Calculated properties

GGA-PBEsol predicts that the band of the antisymmetric Si-C stretch of CH3 bonded to Si (mixed with the rock of CH3 bonded to Si; 2 modes per cell) at the reacting site after the step N-H* + SiMe3(NMe2) → N-SiMe3* + HNMe2 on (NH2 + H)/AlN(10-10) at full coverage (one NH2 atop each surface Al, one H atop each surface N) (0.9 nm² supercell) (remark: the product may have lower forms) has a harmonic wavenumber (intensity-weighted mean) of 657 cm-1.
RPBE on r2SCAN geometries predicts that vacancy-mediated migration of manganese in AuAl2 intermetallic (space group Fm-3m) (on the Al sublattice, in a pair with one Al vacancy) (remark: not checked against measurements) has a solute-vacancy binding energy (positive if they attract) of 0.02 eV.
LAK on r2SCAN geometries gives an In atom (bonded to 6 O; 3.42 Å from the defect) at interstitial H (charge -1; as H on metal; nearest metals Zn at 1.6 Å, Zn at 2.4 Å, In at 2.7 Å, In at 3.3 Å and In at 3.4 Å) in a-In-Zn-O (cation ratio In:Zn = 2:1) (remark: such values missed their lab check, which had only other elements; a learned potential made the glass; usually not the lowest form at this charge) a quadrupole coupling C_Q of ¹¹⁵In of -190 MHz.
HSE06 hybrid DFT gives Sn on Ta's site in B-Ta2O5 (space group C2/c) (remark: not checked against measurements) a lowest stable charge of -1 e.
one-shot HSE06 on r2SCAN+rVV10 orbitals and geometries predicts that a freestanding (011)-oriented Hf0.5Zr0.5O2 thin film 8 cation layers thick, cut from the ferroelectric orthorhombic Pca2_1 phase (polar axis c, Hf and Zr in alternating planes, -3% biaxial strain, 1 × (OH⁻ on the positive face and H⁺ on the negative face) per 35 Å² cell) (remark: not checked against measurements; the bare film is only metastable; it may have no barrier to the lower form; sensitive to the arrangement of H; only metastable) has a change in ionisation energy from the bare film (from the bulk band edge, mean of both faces) of -0.45 eV.
rev-vdW-DF2 predicts that Hf(CpH)(NH2)Cp adsorbed on Hf/N-terminated HfN(100) has a shortest bond from adsorbate Hf to surface N of 2.28 Å, a shortest bond from adsorbate Hf to surface Hf of 3.24 Å, a shortest bond from adsorbate C to surface Hf of 2.40 Å, a shortest bond from adsorbate H to surface Hf of 2.25 Å, a shortest bond from adsorbate N to surface Hf of 2.23 Å and a longest Hf-C bond length within the adsorbate of 2.58 Å.
HISS predicts that trivalent Si center back-bonded to two Si atoms and one O atom near the Si(001)/HfSiO4 interface (0.7 Å into the Si from interface 1, the upper (001) face of Si against HfSiO4, total charge 0, reaction: Si• + H2O → Si-OH + H) (remark: one path at one site in one model; the start was held apart, and is no minimum; the released atom ends up bonded, not free; the path dips below its start; not checked against measurements) has a reaction energy (final less initial state) of -0.92 eV.
transition-state theory with Eckart tunneling on ωB97M-V//ωB97X-D3(BJ) predicts that the bimolecular gas-phase insertion step SiF2 + SiH2I2 → SiH2ISiF2I (remark: this method missed its lab check on rates; may be far slower at low pressure) has a log10 of the rate constant in cm³ molecule⁻¹ s⁻¹ (100 °C, high-pressure limit) of -23.7, a log10 of the rate constant in cm³ molecule⁻¹ s⁻¹ (200 °C, high-pressure limit) of -21.8, a log10 of the rate constant in cm³ molecule⁻¹ s⁻¹ (300 °C, high-pressure limit) of -20.5 and a log10 of the rate constant in cm³ molecule⁻¹ s⁻¹ (400 °C, high-pressure limit) of -19.6.
HSE06 at r2SCAN's lattice gives antisite silicon on the carbon sublattice paired with titanium replacing silicon in 4H-SiC (4H structure, net charge +3, Cs-symmetric geometry) (remark: the ground state's spin is unsure) a mean distance from Si to 3 C neighbours (for the defect's Si) of 1.853 Å.
ωB97M-V/SMD//B3LYP-D4 with 12 explicit outer waters and a learned potential's vibrations predicts that the aqueous conversion of [Bi(C5H7O2)(OH)(H2O)2]⁺ (square pyramidal, singlet, ligand bound by 2 carbonyl O) to [Bi(C5H7O2)(OH)(H2O)4]⁺ (pentagonal bipyramidal, singlet, ligand bound by 2 carbonyl O) (balanced by liquid water; ligand, in any protonation state: acetylacetonate) (remark: not checked against measurements; unsure by about 10 kJ/mol) has a standard Gibbs energy change at 25 °C of 8.0 kJ/mol.
optB88-vdW//rev-vdW-DF2 gives adsorbed Co(CO)4 on Si-terminated CoSi2(111) carrying 8.1 pre-adsorbed H per nm² (1.12 nm² surface supercell) (remark: the same calculation in rev-vdW-DF2 missed its lab check on clean surfaces; the layer has a lower arrangement that the search missed) an adsorption energy (negative if bound) of -1.84 eV and a change in adsorption energy from the clean surface (positive if weaker) of -0.03 eV.
r2SCAN meta-GGA predicts that a Zn atom (bonded to 4 O; 2.50 Å from the defect) at interstitial H (charge -1; as a hydroxyl; nearest metals Zn at 2.3 Å, Zn at 2.5 Å, Zn at 2.5 Å, Zn at 2.5 Å and In at 2.8 Å) in a-In-Zn-O (cation ratio In:Zn = 1:5) (remark: not checked against measurements; a learned potential made the glass; it may ionize in a larger cell; metals trap two of the electrons, and in HSE06 such forms are almost never as stable as charge +1; includes a lasting rearrangement of the glass; without the cell's charged background, about 0.2 eV higher per unit of positive charge; with the core hole its sign may differ) has an initial-state Zn 1s binding-energy shift (relative to its element's mean in the defect-free film) of -0.22 eV and an initial-state Zn 1s binding-energy shift (relative to the same atom without the defect) of -0.17 eV.
RPBE on rescaled r2SCAN geometries predicts that an isolated [110] nanowire with a diameter of 1.14 nm, made of TiAl intermetallic (space group P4/mmm) (4-atom-cell indexing, 18-atom period of composition Al9Ti9, T = 300 K, transport along the wire axis) (remark: not checked against measurements) has a ballistic conductance of 6.61 G₀, a ballistic conductance per cross-sectional area of 0.487 ×10¹⁵ S/m², a ratio to the bulk's ballistic conductance per area of 0.578, a ratio to the bulk's conductivity (at the same constant relaxation time) of 0.400 and a share of the ballistic conductance in the majority spin channel of 55 %.
DD-r2SCAN gives Bi on Si's site in Si2N2O (space group Cmc21) (net spin 1 μB at charge -2 and 0 μB at charge -3, in a metastable form at charge -2) (remark: it has rearranged away from the named sites; one charge is never the lowest (negative U); the same atoms are lower as another defect; such values missed their lab check) a vertical photoionization energy (electron release from charge -3) of 2.95 eV and a vertical emission energy if radiative (hole capture at charge -3) of 5.10 eV.
r2SCAN meta-GGA gives B bound to the C vacancy in Ta2AlC (tantalum aluminum carbide) (space group P6_3/mmc) (B adjacent to 6 Ta) (remark: not checked against measurements; the lowest interstitial has a host atom off its site, which may take a high barrier to reach; in the undisturbed crystal it would dissolve less, bind to vacancies more strongly and perhaps move faster) a binding energy of interstitial B to the vacancy (positive if they attract, without zero-point energy) of 3.01 eV and a binding energy of interstitial B to the vacancy (positive if they attract, with zero-point energy) of 3.01 eV.
PBE0-D3(BJ) on r2SCAN+rVV10 geometries predicts that the reaction Zn-O + HF → Zn-F + H-O of one molecule with one Zn-O bond in Zn2SiO4 glass (a single bond of length 2.01 Å selected for low TS energy, target Zn bound to 4 O, departing O bound to 1 Si plus 3 Zn at 106°, 112° and 113° from the bond) (remark: a learned potential made the glass; the molecule falls apart with no barrier) has a calculated gap of the cell at Γ (in the product) of 5.07 eV.
GGA-PBEsol gives Pd diffusion along the Σ7 (21-30)[0001] symmetric tilt grain boundary in hcp Ru (remark: the same calculation in r2SCAN missed its lab check) an activation energy including any defect formation (along [0001]) of 3.20 eV and an activation energy including any defect formation (along [4-510]) of 4.12 eV.
r2SCAN-D4/SMD//B3LYP-D4 gives cleavage of the Ti–N bond in Ti(OH)3-NHTi(OH)3 by HO2⁻ in aqueous solution, the O-O bond of the attacking HO2⁻ staying whole, Ti(OH)3-NHTi(OH)3 modelling oxidized Ti nitride surfaces (microsolvated by 3 extra waters, 1 mol/L etchant, metal binds the entering ligand first) (remark: this method missed its lab check; the change with temperature is unreliable; the metal has fewer neighbors than in many solids, so may react far more easily than its film; the metal may hold too few waters; ωB97M-V's barriers on metals are below measured ones; forms with a further bridge, which can be much lower, were left out) a log10 of the Eyring rate per bond in s⁻¹ (80 °C, 1 mol/L of etchant) of 9.9.
r2SCAN+rVV10 gives rock salt-type AlN:In,La (4.17% In, 4.17% La, relative to all cations) (stress-free, Al44In2La2N48 SQS supercell, one configuration) a volume per cation site of 17.85 Å³.
r2SCAN+rVV10 predicts that (0001)-oriented wurtzite Al0.86Sc0.14N between shorted (111)-oriented tantalum electrodes (8 cation planes thick, ordered alloy with zigzag chains of the rarer cation, bcc Ta strained to fit the film, abrupt single-domain model, planes counted from the interface that the polarization points away from) (remark: not checked against measurements; an electrode reconstructed) has a density of states at the Fermi level in cation plane 7 of 0.0055 per eV per cation and a density of states at the Fermi level in cation plane 8 of 0.041 per eV per cation.
harmonic transition-state theory on optB88-vdW//rev-vdW-DF2 gives the reaction IrCp(CO)* → Ir(CO)* + (Cp)* on Ir(100) (remark: the same calculation in rev-vdW-DF2 missed its lab check on barriers) a log10 of the backward rate constant in s⁻¹ (300 °C, per site at unit coverages) of 1.0.
a collision-limit estimate on r2SCAN-D4//PBE0-D3(BJ) predicts that the gas-phase reaction [InMe2(NEt2)]2 → 2 InMe2(NEt2) (remark: not checked against measurements) has a log10 of an upper bound on the high-pressure rate constant in s⁻¹ (200 °C) of -0.9 and a log10 of an upper bound on the high-pressure rate constant in s⁻¹ (300 °C) of 2.7.
TASK on r2SCAN geometries predicts that SiGe (F-43m) with a substitutional beryllium concentration of 1.5×10²¹ cm⁻³ (6.25% of the silicon sublattice) (ordered-alloy model without spin-orbit coupling, periodic arrangement of neutral dopant atoms, undoped bulk r2SCAN cell dimensions) (remark: the same calculation in HSE06 missed its lab check) has an optical effective mass of the holes of 0.368 m_e and a unscreened plasma energy of 3.31 eV.
HISS + transition-state theory with a kT/h prefactor gives an O vacancy near the interface of nitrided SiO2 on the polar faces of 4H-SiC (5.6 Å into the amorphous SiO2 from interface 1, the Si face, (0001), of 4H-SiC against nitrided SiO2, total charge +1, reaction: Si-H-Si → Si-Si + H on a nearby anion) (remark: one path at one site in one model; not checked against measurements) a log10 of the zero-point-corrected forward rate per second (at 125 °C) of -21.6, a log10 of the zero-point-corrected forward rate per second (at 400 °C) of -7.2, a log10 of the zero-point-corrected reverse rate per second (at 125 °C) of -13.2 and a log10 of the zero-point-corrected reverse rate per second (at 400 °C) of -2.3.
r2SCAN meta-GGA predicts that the Ta-P pair (Ta on Cu's site and P on Cu's site) in Cu (space group Fm-3m) (108-site supercell, 2.52 Å apart, on lattice sites 2.53 Å apart, sharing 4 host neighbours) has a change in the relaxation volume on pairing of 0.3 Å³, a largest displacement of a host atom of 0.14 Å, a Bader charge of Ta of 1.20 e, a shortest Ta-Cu distance of 2.59 Å, a displacement of Ta off the lattice site of 0.12 Å and a Bader charge of P of -0.66 e.
HSE06 hybrid DFT gives interstitial O in amorphous In-Ga-O with an In/Ga atomic ratio of 1/5 (mean over 3 sites with 1 In + 3 Ga around the defect's anion, Fermi level at the conduction band minimum, against ½O2) (remark: a learned potential made the glass; not checked against measurements, and a related check on crystals missed) a formation energy (charge -2) of -1.69 eV.
optB88-vdW//rev-vdW-DF2 gives TiCl4 adsorbed on Al-terminated Al3Ti(110) precovered with 17.1 H per nm² (1.4 nm² cell) (remark: the same calculation in rev-vdW-DF2 missed its lab check on clean surfaces; an adsorbed state may be short-lived; the search may have missed a lower arrangement of the layer; it binds differently on the clean surface) a change in adsorption energy from the clean surface (positive if weaker) of 0.93 eV.
r2SCAN+rVV10 on rev-vdW-DF2 geometries predicts that an ordered monolayer of the carboxylic acid C7HF5O2 (R-COOH → RCOO* + ½ H2, R = pentafluorophenyl) on bare Co(0001) (3.81 molecules per nm², 2 per cell) (remark: not checked against measurements; uncertain by about 0.2 μB) has a change in the ferromagnetic slab's spin moment on coating of 0.3 μB per molecule.
transition-state theory on PBEsol gives a single Zn adatom at a close-packed step of Nb(110) (remark: the same calculation in r2SCAN+rVV10 missed its lab check on barriers) a rate per path of descending the step by a hop (25 °C) of 75000 s⁻¹, a rate per path of descending the step by a hop (100 °C) of 2.2e+06 s⁻¹, a rate per path of descending the step by a hop (250 °C) of 1.1e+08 s⁻¹ and a rate per path of descending the step by a hop (400 °C) of 9e+08 s⁻¹.
r2SCAN ΔSCF on r2SCAN+rVV10 geometries predicts that a C atom (in C4H10GaO3; bonded to 3 H and C) of the adsorbed product of the step O-GaEt2* + O3 → O-GaEt(CH2CH2-OOOH)* (earlier: GaEt3 binds at O-H and loses Et as C2H6) on (101) face of alpha-cristobalite SiO2 carrying 4.9 hydroxyls per square nanometre as single silanols (adsorbate coverage of 0.61 per nm²) (remark: its lab check passed, but had no case like this; the product may have lower forms) has a core-level C 1s binding energy (from the vacuum level of the adsorbate-free surface, calibrated to one measured line) of 290.19 eV.
DD-r2SCAN gives Ca on Hf's site next to N on O's site in monoclinic HfO2 (space group P21/c) (in its lowest form at each charge) (remark: the supercell may bias an open shell's anisotropy; not checked against measurements) a lowest principal value of the elastic dipole (positive if it expands the crystal) (charge +1, Fermi level at the valence band top) of 9.5 eV, a middle principal value of the elastic dipole (positive if it expands the crystal) (charge +1, Fermi level at the valence band top) of 14.9 eV and a highest principal value of the elastic dipole (positive if it expands the crystal) (charge +1, Fermi level at the valence band top) of 18.6 eV.
ωB97X-D3(BJ) predicts that an intermediate minimum on the potential energy surface for the gas-phase ligand exchange TaH(CH3)2Cl2 + BH3 → TaH2(CH3)Cl2 + BH2CH3 (2S+1 = 1, both reactant-side and product-side bonds present) has a Ta-C distance (bond that the reaction breaks) of 2.54 Å, a Ta-C Mayer bond order (bond that the reaction breaks) of 0.28, a B-H distance (bond that the reaction breaks) of 1.28 Å, a B-H Mayer bond order (bond that the reaction breaks) of 0.58, a Ta-H distance (bond that the reaction forms) of 1.95 Å and a Ta-H Mayer bond order (bond that the reaction forms) of 0.36.